Calculated properties

BaRu2B2 [I4/mmm]; r²SCAN; formation energy from the elements -0.36 eV/atom
TlSeO2F [P21/m]; vdW-DF-cx; formation energy from the elements -1.13 eV/atom
Zr3Pd7 [Pmmm], no spin; r²SCAN; formation energy from the elements -0.75 eV/atom
Al4Si2C5 [R-3m]; r²SCAN; formation energy from the elements -0.18 eV/atom
Y3O4Cl [P4/mmm]; r²SCAN; formation energy from the elements -3.54 eV/atom
B4O5S [P21/m]; r2SCAN+rVV10; formation energy from the elements -2.19 eV/atom
YZrF7 [P21]; r²SCAN; formation energy from the elements -4.22 eV/atom
ThCoH4 [P21/m]; r2SCAN+rVV10; formation energy from the elements -0.45 eV/atom